Computed values

We ran r2SCAN molecular dynamics on one impact of a neutral 25 eV He atom on Cl-terminated Si(100)-(2×1) (one Cl per dimer atom) (normal incidence, aimed 0.1 Å from the highest Si atom, on a line passing 0.75 Å from an Cl 1.9 Å above the top and 0.10 Å from an Si at the top, slab at 0 K, depths below the host's highest atom, negative above it) (remark: one trajectory, not a mean) and found that its depth of the impinging particle after 0.4 fs of simulation time is -4.71 Å, its depth of the impinging particle after 2.2 fs of simulation time is -4.06 Å, its depth of the impinging particle after 4.2 fs of simulation time is -3.41 Å, its depth of the impinging particle after 6.3 fs of simulation time is -2.78 Å, its depth of the impinging particle after 9 fs of simulation time is -2.26 Å and its depth of the impinging particle after 11.2 fs of simulation time is -1.96 Å.